HSE06 on r2SCAN+rVV10 geometries gives a freestanding (100)-oriented Hf0.5Zr0.5O2 thin film 6 cation layers thick, cut from the ferroelectric orthorhombic Pca2_1 phase (polarization along c, alternating Hf/Zr cation planes, biaxially strained by +3%, bare surfaces) (remark: not checked against measurements; it may have no barrier to the lower form; only metastable; the k-mesh can miss a band edge) an electron affinity from the bulk CBM at the positive polar surface of 3.63 eV and an electron affinity of the P− face measured from the bulk E_C of 3.11 eV. transition-state theory on HSE06-D3(BJ)//r2SCAN+rVV10 predicts that tricarbonyl(2,3-dimethylbutadiene)ruthenium adsorbed on AlN(0001) with three NH2 and one NH3 per four surface Al atoms (cell footprint 1.00 nm²) (remark: not checked against measurements; the polar slab has an unscreened field) has an Arrhenius E_des for intact molecular desorption at 250 °C of 0.57 eV, a log10 of the first-order rate constant for molecular desorption in s⁻¹ at 150 °C of 11.1 and a log10 of the first-order rate constant for molecular desorption in s⁻¹ at 250 °C of 12.4. r2SCAN gives a Zn atom (neighbours O at 1.91, 1.95 and 2.09 Å; H at 1.67 Å; nearest metal Zn at 2.91 Å; 1.67 Å from the defect) at interstitial H (charge -1; as H on metal; nearest metals Zn at 1.7 Å, In at 2.0 Å, Zn at 3.0 Å, In at 3.0 Å and Zn at 3.5 Å) in a-InGaZnO (In:Ga:Zn = 2:1:3) (remark: not checked against measurements; a learned potential made the glass; usually not the lowest form at this charge; without the cell's charged background, about 0.2 eV higher per unit of positive charge; with the core hole its sign may differ) an initial-state ΔBE(Zn 1s) vs. the Zn mean in the defect-free film of -0.08 eV and an initial-state zinc 1s core-electron binding energy minus that of the same atom without the defect of 0.01 eV. PBEsol gives Pca2₁ HfO2 with 6.25% Y on cation sites, compensated by vacancies on 1.56% of O sites (coherently strained (001) film, -2% biaxial, disorder represented by one Hf30Y2O63 quasirandom cell, single ferroelectric domain, 1-axis long, 3-axis parallel to the fluorite-referenced polarization) (remark: not checked against measurements) a piezoelectric stress constant e33 of -0.75 C/m², a piezoelectric stress constant e31 of -0.65 C/m², a piezoelectric stress constant e32 of -1.39 C/m², a piezoelectric stress constant e15 of 0.02 C/m² and a piezoelectric stress constant e24 of 0.79 C/m². rev-vdW-DF2 predicts that the reaction BF3* → BF2* + F* on Rh(111) has a length of the breaking B-F bond in the transition state of 2.12 Å, a transition-state imaginary-mode wavenumber with immobile slab atoms, sign dropped of 204 1/cm, a Bader charge on the adsorbate in the transition state (net) of -0.49 e and a ZPE(TS) − ZPE(reactant state) of -0.07 eV. PBEsol predicts that the band of the antisymmetric deformation of CH3 bonded to C (12 modes per cell) at the reacting site after the step O-H* + Mo(NtBu)2(NMe2)2 → O-Mo(NtBu)2(NMe2)* + HNMe2 on α-cristobalite SiO2(101) with a single-silanol density of 4.9 nm⁻² (cell covering 1.6 square nanometres) (remark: not checked against measurements; the product may have lower forms; rough, from few k-points) has an I_IR per cell (in-plane, x + y) of 39 km/mol. r2SCAN on r2SCAN+rVV10 geometries gives a surface Hf atom (bonded to 5 O, and to F of the adsorbate; 1.4 Å below the adsorbate-free surface's top heavy atom) beside reacted XeF2 (split into Xe (on Hf) and 2 × F (on Hf)) on clean m-HfO2(-111) (areal coverage of 0.76 per square nanometer) (remark: other products may be lower) a Bader charge on Hf in the ground state of 2.66 e and a final-state Bader charge of Hf, including the core-hole charge of 2.82 e. optB86b-vdW predicts that a parallel bilayer of boron phosphide on WS2 sliding from AbA Bc to AbA Ca stacking (sites labeled bottom to top, uppercase for anions and lowercase for cations, strained to the same lattice parameter) (remark: not checked against measurements) has a lattice constant a of 3.190 Å. r2SCAN with HSE06 band edges predicts that C on O's site in HfSiO4 (I41/amd) (remark: the host's gap may be too narrow) has a charge-state transition level (0/−) referenced to the VBM of 3.58 eV, a charge-state transition level (0/−) under the CBM of 3.67 eV, a charge-state transition level (−/2−) referenced to the VBM of 4.66 eV and a charge-state transition level (−/2−) under the CBM of 2.58 eV. r2SCAN+rVV10 predicts that a shorted MIM structure with nickel-terminated NiAl(001) plates and a (001)-oriented P4mm KNbO3 insulator (17 cation planes thick, ending in NbO2, CsCl-type NiAl strained to fit the film, abrupt single-domain model, at the interface that the polarization points away from) (remark: not checked against measurements) has a density of atomic contacts across the interface between film-side Nb and electrode-side Al of 6.3 per nm², a minimum Nb(film)–Al(electrode) interatomic distance d_min of 3.37 Å and a ⟨d⟩ of Nb(film)–Al(electrode) contacts of 3.37 Å. harmonic transition-state theory on RPBE//rev-vdW-DF2 gives BOH(ads) → OH(ads) + B(ads) on the W(110) surface a 200 °C forward rate constant, log10(k/s⁻¹) of -2.3, a 300 °C forward rate constant, log10(k/s⁻¹) of 0.1, a 400 °C forward rate constant, log10(k/s⁻¹) of 1.8 and a lg(k_rev/s⁻¹) at 300 °C, site-normalised, unit coverages of 4.7. r2SCAN predicts that a C DB with three Si nearest neighbours near the interface of SiO2/4H-SiC, polar faces (0.8 Å into the 4H-SiC from interface 2, the C face, (000-1), of 4H-SiC against SiO2, total charge 0, reaction: C-H + H′2 → C-H′ + HH′) (remark: one path at one site in one model; the same calculation in HSE06 missed its lab check) has a relative energy of the initial configuration (zero: neutral passivated defect alone + gaseous H2) of 0.06 eV, a saddle-point energy measured from the neutral passivated site and a gas-phase H2 molecule at infinite separation of 3.65 eV and a FS energy vs. lone neutral passivated center and H2(g) of 0.06 eV. B2GP-PLYP-D3(BJ)//ωB97X-D3(BJ) predicts that gaseous Ti(NH2)2(NMe2)⁻ (singlet, anion of: diamido(dimethylamido)titanium) (remark: a ground state's spin is unsure; the ion is at best metastable) has a singlet–triplet electronic energy gap (E_T − E_S) of -0.08 eV. scalar-relativistic ωB97M-V gives an isolated system of one neutral chlorine atom and one neutral lead atom (lowest-energy electronic solution found, vs. two non-interacting atoms) (remark: not checked against measurements; lacks spin-orbit coupling, which matters here) an energy relative to the separated atoms at R = 1 Å of 167.1 eV, an energy relative to the separated atoms at R = 1.1 Å of 110.7 eV, an energy relative to the separated atoms at R = 1.2 Å of 74.07 eV, an energy relative to the separated atoms at R = 1.3 Å of 49.34 eV, an energy relative to the separated atoms at R = 1.4 Å of 32.29 eV and an energy relative to the separated atoms at R = 1.5 Å of 20.47 eV. RPBE//rev-vdW-DF2 gives SiN(CH3)2_ad → N(CH3)2_ad + Si_ad on Si-terminated Mo5Si3 (110) (remark: not checked against measurements) an energy change of the surface reaction, each species adsorbed on its own of 0.41 eV. rev-vdW-DF2 gives a single F adatom on monolayer MoS2 (remark: not checked against measurements) an adsorption energy referenced to the isolated gas-phase atom (negative if bound) of -1.727 eV. PBEsol ΔSCF on r2SCAN geometries gives the (As_C–B_C) defect complex in diamond (carbon) (charge 0, atom: As with 3 C at 1.77 Å and 1 B at 1.78 Å, part of the defect) (remark: such values missed their lab check) a ΔE_B(As 3d) relative to As_C (q = +1) of -1.81 eV. PBEsol + dilute-defect thermodynamics predicts that Re2Al (I4/mmm, tetragonal) (0.2 at.% Re-rich) (remark: the same calculation in r2SCAN missed its lab check on diffusion in compounds) has an E_a = E_f + E_m for diffusion along [001] mediated by Re antisite-vacancy pairs at 300 °C, effective value of 6.42 eV. ωB97M-V//ωB97X-D3(BJ) predicts that the gas-phase dissociation SiH2Me2⁺ → SiH2Me + CH3⁺ (remark: not checked against measurements) has a dissociation energy at 0 K of 3.65 eV. a mean-field microkinetic model on rev-vdW-DF2 (worse than guessing on published processes) gives thermal ALD of NiSi2 on Si-terminated NiSi2(111) from Ni(CO)4, then Si3H8 (doses: 10 Pa for 2 s then 100 Pa for 10 s, with 5 s purges) (remark: this model missed its lab check; growth from the precursor alone may be false; the model has no sink for the precursor's carbon, so any that stays limits growth; no sign that the precursor is stable; rests on which adsorbates are assumed to crowd each other) a top of the ALD temperature window over a 50 to 400 °C sweep of 250 °C. LAK with a full core hole on r2SCAN geometries gives an O atom (neighbours Ga at 1.94 Å (which has 6 O), In at 2.06 Å (6 O), In at 2.12 Å (6 O)) in amorphous In-Ga oxide (In:Ga = 3:1) (defect-free, quenched sample 4, 1 eV broadening, energy scale calibrated to ZnO's measured peak) (remark: such values missed their lab check; a learned potential made the glass) an O K-edge absorption onset at a cross section of 0.25 Mb of 531.48 eV, a centroid energy of the O K-edge absorption spectrum between 528 and 548 eV of 538.56 eV, a 1st peak energy in O K-XANES (of 4 peaks) of 533.6 eV, an O K-edge absorption peak energy (2nd of 4 peaks) of 535.4 eV, an O K-edge XAS peak energy E_peak (3rd of 4) of 537.6 eV and an oxygen K-edge absorption peak energy (4th of 4 peaks) of 540.4 eV. r2SCAN predicts that an O atom (bonded to 4 In; 3.63 Å from the defect) at interstitial H (charge -1; as H on metal; nearest metals In at 2.0 Å, In at 2.0 Å, In at 2.7 Å, In at 3.1 Å and In at 3.2 Å) in amorphous indium zinc oxide with an atomic In:Zn ratio of 5:1 (remark: such values missed their lab check; a learned potential made the glass; usually not the lowest form at this charge; includes a lasting rearrangement of the glass) has an electric quadrupole coupling constant C_Q of the O-17 nucleus of -1.41 MHz and a quadrupolar asymmetry of 0.68. DD-RSH-CAM predicts that Ti_Y in YAl3N4 (Cm, monoclinic) (atomically ordered alloy) (remark: this method missed its lab check on levels) has a free-to-bound emission linewidth at 300 K (hole capture in charge state 0) of 0.69 eV. r2SCAN+rVV10//rev-vdW-DF2 predicts that SiH2N(CH3)2(a) → SiHN(CH3)2(a) + H(a) on the Si-terminated (111) face of CoSi2 (remark: not checked against measurements) has an energy change of the surface reaction, each species adsorbed on its own of -0.06 eV. binary-encounter-Bethe (BEB) theory on Hartree-Fock orbitals with an ωB97M-V threshold predicts that gaseous CrF3 (name: chromium trifluoride) (remark: not checked against measurements; Hartree-Fock's electronic state may differ from DFT's) has a total EI cross section (100 eV) of 5.48 Å², a total EI cross section (200 eV) of 5.28 Å², a total EI cross section (500 eV) of 3.64 Å² and a total EI cross section (1000 eV) of 2.37 Å². HSE06-D3//r2SCAN+rVV10 predicts that CO adsorbed on monolayer WS2 (freestanding) (0.72 intact molecules per nm²) (remark: not checked against measurements) has an adsorbate binding energy E_b (more negative = stronger binding) of -0.17 eV. ωB97M-V/SMD//B3LYP-D4 with no outer waters and a literature proton hydration energy predicts that the proton dissociation step [Pb(NH3)2(H2O)2]^2+ <=> [Pb(NH3)2(OH)(H2O)]^+ + H^+ in water (remark: this method missed its lab check; the method's mean absolute error on like measurements is 4.1 log units) has a pKa (25 °C) of 6.8 and a Δ_rG° at 25 °C of 38.8 kJ/mol. ωB97M-V//ωB97X-D3(BJ) predicts that the gas-phase dissociation FeCp(OH)⁻ → FeCp⁻ + OH (remark: not checked against measurements) has a dissociation energy at 0 K of 4.42 eV. scalar-relativistic LDA predicts that an isolated system of one neutral yttrium atom and one neutral technetium atom (lowest electronic state found, classical scattering, repulsive part of the potential, vs. center-of-mass energy) (remark: not checked against measurements) has a cross section for momentum transfer at an energy of 100 eV of 4.42 Å², a cross section for momentum transfer at an energy of 300 eV of 2.97 Å², a cross section for momentum transfer at an energy of 1000 eV of 1.70 Å² and a cross section for momentum transfer at an energy of 3000 eV of 0.887 Å². transition-state theory on optB88-vdW//r2SCAN+rVV10 predicts that the reaction Mo(CO)6 → Mo(CO)5* + CO at a full inhibitor layer of 2,2,6,6-tetramethyl-3,5-heptanedione (enol) (bound by Hthd + OH* → C11H19O2* + H2O; 1.8 per nm²) on amorphous Al2O3 with 7.2 OH/nm² (1.11 nm² slab cell, gas phase at 10 Pa) (remark: not checked against measurements; a structure isn't fully relaxed; from a constrained structure, not a true saddle; one patch of a glass that a learned potential made; the final products' energy is unknown; the slab has a lower form; with estimated vibrations) has a log10 of the net turnover frequency in s⁻¹ at 150 °C, neglecting competing reactions of -52.1, a log10 of the net turnover frequency in s⁻¹ at 250 °C, neglecting competing reactions of -42.2 and a log10 of the net turnover frequency in s⁻¹ at 350 °C, neglecting competing reactions of -35.5. optB88-vdW//rev-vdW-DF2 predicts that the reaction CH3N(C)CH2C* + O* → CH3N(C)CHC* + OH* on Ni(111) (remark: not checked against measurements) has an energy change of the surface reaction, each species adsorbed on its own of 0.20 eV. rev-vdW-DF2 predicts that the band of the antisymmetric N-H stretch of NH2 bonded to Si (one mode per cell) at the reacting site after the step NH3(g) → NH2* + H* (at two bonded surface atoms (bare Si and bare Si)) on otherwise H-passivated (110) surface of Si (cell covering 1.3 square nanometres) (remark: not checked against measurements; the product may have lower forms) has an I_IR per cell (E ⊥ surface) of 0.0 km/mol.